Computed values

LuNbN2 (#194) was studied in r2SCAN, where its electric field gradient Vzz at the N site equals -1.13 10²¹ V/m², its N quadrupolar asymmetry parameter ηQ equals 0.00 and its highest ¹⁴N NQR frequency equals 0.418 MHz.
Within r2SCAN, LaN2 (#15) is found to have an electric field gradient Vzz at the N site of 2.02 10²¹ V/m², a N quadrupolar asymmetry parameter ηQ of 0.69 and a highest ¹⁴N NQR frequency of 0.921 MHz.